Task: estimate the r²SCAN result for Ga<sub>10</sub>O<sub>14</sub>S (C2/m).
Answer: volume 10.9 Å³ per atom

Task: estimate the r2SCAN+rVV10 result for Hf<sub>20</sub>InC<sub>16</sub>Sb<sub>8</sub> (P-3m1).
Answer: volume 17.1 Å³ per atom

Task: estimate the r2SCANh result for AuZn16Ge8Si8As31 (P1).
Answer: volume 22.0 Å³ per atom

Task: estimate the r2SCAN+U result for Ba<sub>3</sub>Fe<sub>2</sub>O<sub>7</sub> (barium iron oxide) (Ccce).
Answer: volume 14.1 Å³ per atom

Task: estimate the r²SCAN result for FeCo<sub>3</sub>C<sub>2</sub> (iron cobalt carbide) (Pm).
Answer: volume 9.2 Å³ per atom

Q: What does r²SCAN give for TmNb<sub>3</sub>MoS<sub>8</sub> (thulium niobium molybdenum sulfide) (P6<sub>3</sub>/mmc)?
A: The volume is 20.0 Å³ per atom.

Q: What does r²SCAN give for NaSrAg (Cmcm)?
A: The volume is 34.4 Å³ per atom.

Task: estimate the r²SCAN result for Ba<sub>3</sub>MgZn<sub>2</sub>O<sub>6</sub> (barium magnesium zinc oxide) (P3<sub>1</sub>12).
Answer: volume 16.8 Å³ per atom